With the study of adsorption in HSE06 (starting from r2SCAN's structures), we obtain for a (010) slab of BaIrZn2 in Cmcm a ΔE_O* (HSE06) of -0.76 eV, a ΔE_C* (HSE06) of 3.34 eV and a difference in adsorption energies (C minus O) at the HSE06 level of 4.105 eV. Calculations on the (001) surface of Y2AuGe in Amm2 with the study of adsorption in HSE06 (starting from r2SCAN's structures) yield a ΔE_O* (HSE06) of -1.337 eV. Calculations on a (100) slab of TaV5C4 in C2/m with the study of adsorption in HSE06 (starting from r2SCAN's structures) yield a ΔE_O* (HSE06) of -2.437 eV. With the study of adsorption in HSE06 (starting from r2SCAN+rVV10's structures), we obtain for the (101) surface of Ag2Al2TeSe3 in C2 (remark: at this coverage) a ΔE_O* (HSE06) of 0.95 eV and a difference in adsorption energies (O minus S) at the HSE06 level of 0.69 eV. With the study of adsorption in HSE06 (starting from r2SCAN's structures), we obtain for a (001) slab of copper magnesium tin sulfide (Cu2MgSnS4) in I-42m a ΔE_O* (HSE06) of 2.13 eV, a ΔE_S* (HSE06) of 1.37 eV and a difference in adsorption energies (O minus S) at the HSE06 level of 0.76 eV. Calculations on the (001) surface of TaMoN in P4/nmm with the study of adsorption in HSE06 (starting from r2SCAN's structures) yield a ΔE_O* (HSE06) of -0.073 eV. Calculations on a (10-12) slab of SrAgP in P63/mmc with the study of adsorption in HSE06 (starting from r2SCAN's structures) yield a ΔE_O* (HSE06) of -0.21 eV, a ΔE_S* (HSE06) of -1.06 eV and a difference in adsorption energies (O minus S) at the HSE06 level of 0.85 eV. Calculations on the (0001) surface of Zr2B in P-6m2 with the study of adsorption in HSE06 (starting from r2SCAN's structures) yield a ΔE_O* (HSE06) of -3.49 eV. With the study of adsorption in HSE06 (starting from r2SCAN+rVV10's structures), we obtain for the (102) surface of Ga4Sb3As in I-42m a ΔE_O* (HSE06) of 0.85 eV, a ΔE_S* (HSE06) of -0.10 eV and a difference in adsorption energies (O minus S) at the HSE06 level of 0.96 eV. Calculations on a (210) slab of TiNbAs in Pnma with the study of adsorption in HSE06 (starting from r2SCAN's structures) yield a ΔE_O* (HSE06) of -2.55 eV. With the study of adsorption in HSE06 (starting from r2SCAN's structures), we obtain for a (001) slab of ZrVSi in P4/nmm a ΔE_O* (HSE06) of -1.706 eV. With the study of adsorption in HSE06 (starting from r2SCAN's structures), we obtain for a (10-13) slab of Sc2Hf3N4 in P-3m1 a ΔE_O* (HSE06) of -3.582 eV. Calculations on the (111) surface of Sc2GeP in Cmcm with the study of adsorption in HSE06 (starting from r2SCAN's structures) yield a ΔE_O* (HSE06) of -1.06 eV, a ΔE_S* (HSE06) of -1.72 eV and a difference in adsorption energies (O minus S) at the HSE06 level of 0.66 eV. Calculations on a (110) slab of La2GeSe in P4/mmm with the study of adsorption in HSE06 (starting from r2SCAN+rVV10's structures) yield a ΔE_O* (HSE06) of -0.97 eV, a ΔE_S* (HSE06) of -1.89 eV and a difference in adsorption energies (O minus S) at the HSE06 level of 0.91 eV. Calculations on the (010) surface of orthorhombic Cu2GeSe3 in Imm2 with the study of adsorption in HSE06 (starting from r2SCAN's structures) yield a ΔE_O* (HSE06) of 2.48 eV. Calculations on a (10-1) slab of Sr5As2P6 in C2/m with the study of adsorption in HSE06 (starting from r2SCAN+rVV10's structures) yield a ΔE_O* (HSE06) of -0.25 eV. With the study of adsorption in HSE06 (starting from r2SCAN's structures), we obtain for a (112) slab of HfCuGe in I4/mmm a ΔE_O* (HSE06) of -0.775 eV. With the study of adsorption in HSE06 (starting from r2SCAN+rVV10's structures), we obtain for a (001) slab of ThSnSe in P4/nmm a ΔE_O* (HSE06) of 0.49 eV. Calculations on a (010) slab of AgGeSiP3 in Cc with the study of adsorption in HSE06 (starting from r2SCAN's structures) yield a ΔE_O* (HSE06) of 0.11 eV, a ΔE_S* (HSE06) of -0.07 eV and a difference in adsorption energies (O minus S) at the HSE06 level of 0.19 eV. With the study of adsorption in HSE06 (starting from r2SCAN's structures), we obtain for a (11-21) slab of Sc3Rh2Hg3 in P-62m (remark: on one of two sides that nearly tie) a ΔE_O* (HSE06) of -1.67 eV. Calculations on a (001) slab of TlAsSe3 in P21 with the study of adsorption in HSE06 (starting from r2SCAN+rVV10's structures) yield a ΔE_O* (HSE06) of 1.65 eV, a ΔE_S* (HSE06) of 0.84 eV and a difference in adsorption energies (O minus S) at the HSE06 level of 0.81 eV. With the study of adsorption in HSE06 (starting from r2SCAN's structures), we obtain for a (131) slab of Ti6C5 in C2/m a ΔE_O* (HSE06) of -2.925 eV. Calculations on a (121) slab of BaGa2As2 in P21/c with the study of adsorption in HSE06 (starting from r2SCAN's structures) yield a ΔE_O* (HSE06) of -0.28 eV, a ΔE_S* (HSE06) of -0.87 eV and a difference in adsorption energies (O minus S) at the HSE06 level of 0.59 eV. With the study of adsorption in HSE06 (starting from r2SCAN+rVV10's structures), we obtain for a (102) slab of Cu2GaAlTe4 in I-42m a ΔE_O* (HSE06) of 0.86 eV, a ΔE_S* (HSE06) of 0.27 eV and a difference in adsorption energies (O minus S) at the HSE06 level of 0.592 eV.